First-principles data

## zinc-blende ZnSe (F-43m), In on Zn's site next to interstitial H, charge 0
DFT-r2SCAN results
remark: such values missed their lab check, which had only other elements
average change in selenium 3d binding energy from its perfect-crystal value for 3 atoms 5.3 Å from the defect center (initial-state approximation): -0.06 eV